Simulation summary

compound, case, method, remark, minimum energy thermochemically required for the reaction at 0 K [eV]
gas-phase ion-pair formation e⁻ + AlH2(OiPr) → AlH(OiPr)⁺ + H⁻ + e⁻, -, r2SCAN-D4//ωB97X-D3(BJ), not checked against measurements, 9.55
the gas-phase dissociative electron attachment e⁻ + SiOF → SiO + F⁻, -, B2GP-PLYP-D3(BJ)//ωB97X-D3(BJ), not checked against measurements, 0.22
ion-pair production in the gas phase (e + MoF(NH₂) → MoF⁺ + NH₂⁻ + e), -, PBE0-D3(BJ)//ωB97X-D3(BJ), not checked against measurements, 10.94
gas-phase electron-impact dissociative ionization Hf(NH₃) + e⁻ → Hf⁺ + NH₃ + 2e⁻, -, r2SCAN-D4//ωB97X-D3(BJ), not checked against measurements; an atom's spin-orbit lowering may be too small, 7.26
gas-phase dissociative electron attachment e⁻ + GeH3(OiPr) → GeH3⁻ + OiPr, -, r2SCAN-D4//ωB97X-D3(BJ), not checked against measurements, 1.92
electron-induced ion-pair dissociation of gaseous Sb(SiH₃)₂ into SiH₃⁺ and Sb(SiH₃)⁻, -, ωB97M-V//ωB97X-D3(BJ), not checked against measurements, 8.71
ion-pair dissociation of gaseous TeS into Te⁺ and S⁻ by electron impact, -, B2GP-PLYP-D3(BJ)//ωB97X-D3(BJ), not checked against measurements, 10.11
gas-phase dissociative ionization e⁻ + Mo(PhEt) → Mo + PhEt⁺ + 2 e⁻, PhEt: ethylbenzene, B2GP-PLYP-D3(BJ)//ωB97X-D3(BJ), not checked against measurements, 10.30
gas-phase dissociative electron attachment e⁻ + ScCl2(OEt) → ScCl2⁻ + OEt, -, PBE0-D3(BJ)//ωB97X-D3(BJ), not checked against measurements; a structure keeps a stray imaginary mode, 3.46
Mn(CO)₂ + H⁺ + 2e⁻ channel in the electron ionization of gas-phase MnH(CO)₂, -, B2GP-PLYP-D3(BJ)//ωB97X-D3(BJ), not checked against measurements; a ground state's spin is unsure; spin-contaminated, 15.60
gas-phase dissociative electron attachment e⁻ + PdCp(allyl) → Pd(allyl) + Cp⁻, -, PBE0-D3(BJ)//ωB97X-D3(BJ), not checked against measurements, 1.38
gas-phase dissociative ionization e⁻ + GaMeBr2 → GaMeBr + Br⁺ + 2 e⁻, -, B2GP-PLYP-D3(BJ)//ωB97X-D3(BJ), not checked against measurements, 15.45